TaNb<sub>2</sub>WS<sub>8</sub> in Imm2, neutral niobium-site vacancy (V<sub>Nb</sub>), 24 atoms/cell by TASK → N(E) within ~0.4 eV of E<sub>F</sub> 0.427 states/eV per atom
Ca<sub>3</sub>PdZn<sub>8</sub> in C2/m by PBEsol (remark: doubtful: it relaxed to a cell whose proportions differ from the given one's by over 8%) → N(E) within ~0.4 eV of E<sub>F</sub> 0.418 states/eV per atom
Pd<sub>12</sub>Zn<sub>3</sub>Bi in P4/mmm, substitutional copper on the zinc site (Cu<sub>Zn</sub>) (site 2 of 2), 1/6 substitution by r2SCAN+SOC → N(E) within ~0.4 eV of E<sub>F</sub> 0.745 states/eV per atom
HfTiSi in P31m, substitutional vanadium on the titanium site, 1/9 substitution by LDA → N(E) within ~0.4 eV of E<sub>F</sub> 0.652 states/eV per atom
LaPdCd in P31m by r2SCAN+SOC → N(E) within ~0.4 eV of E<sub>F</sub> 0.683 states/eV per atom
Sc<sub>4</sub>Ir<sub>3</sub> in R-3m, substitutional titanium on the scandium site (Ti<sub>Sc</sub>) (7-fold site), 1/16 substitution by HSE06 → N(E) within ~0.4 eV of E<sub>F</sub> 0.449 states/eV per atom
NbTi2Si3C6 in P3m1, In substituting for Ti (site 1 of 2), 1 in 6 by r²SCAN → N(E) within ~0.4 eV of E<sub>F</sub> 0.181 states/eV per atom
Ti<sub>2</sub>V<sub>2</sub>C<sub>3</sub>N in R-3m by r2SCAN+SOC → N(E) within ~0.4 eV of E<sub>F</sub> 0.432 states/eV per atom